Calculated properties

CoHf₆Ni₃Si₆ (#8), -1.5% isotropic strain within the (001) plane | GGA-PBEsol | volume per atom 15 Å3/atom
N₅Nb₂Ru₂Zr (#44) | GGA-PBEsol | volume per atom 10 Å3/atom